When layered hexagonal phase of ZnO with a magnesium cation fraction of 33.3%, constrained to stay flat (epitaxial constraint: wurtzite-phase (0001), biaxial strain +3%, single quasirandom configuration, Zn<sub>32</sub>Mg<sub>16</sub>O<sub>48</sub>) is calculated with r2SCAN+rVV10, the mean q<sub>B</sub>(Zn) is 1.30 e, the mean q<sub>B</sub>(Mg) is 1.74 e and the mean q<sub>B</sub>(O) is -1.45 e.
When titanium-doped rocksalt ZnO, dopant site fraction 2.08%, compensating cation-vacancy site fraction 2.08% (unstressed, disorder represented by a single Zn<sub>46</sub>TiO<sub>48</sub> quasirandom cell) is calculated with r2SCAN+rVV10, the mean q<sub>B</sub>(Zn) is 1.34 e, the mean q<sub>B</sub>(Ti) is 2.33 e and the mean q<sub>B</sub>(O) is -1.33 e.
We ran r2SCAN+rVV10 on Zn-doped m-Hf<sub>0.5</sub>Zr<sub>0.5</sub>O<sub>2</sub> (P21/c), 6.25 cat% Zn, with 3.12% compensating O vacancies (unstressed, disorder represented by a single Hf<sub>15</sub>Zr<sub>15</sub>Zn<sub>2</sub>O<sub>62</sub> quasirandom cell) and found that its mean q<sub>B</sub>(Zn) is 1.38 e, its mean q<sub>B</sub>(Hf) is 2.72 e, its mean q<sub>B</sub>(Zr) is 2.67 e and its mean q<sub>B</sub>(O) is -1.35 e.
We ran r2SCAN+rVV10 on sodium-substituted bulk Zn<sub>0.67</sub>Mg<sub>0.33</sub>O in the graphite-like hexagonal phase (sheets held planar, 4.17% of cations substituted, compensated by removing 2.08% of the oxygen) (unstressed, disorder represented by a single Zn<sub>30</sub>Mg<sub>16</sub>Na<sub>2</sub>O<sub>47</sub> quasirandom cell) and found that its mean q<sub>B</sub>(Zn) is 1.29 e, its mean q<sub>B</sub>(Mg) is 1.74 e, its mean q<sub>B</sub>(Na) is 0.85 e and its mean q<sub>B</sub>(O) is -1.45 e.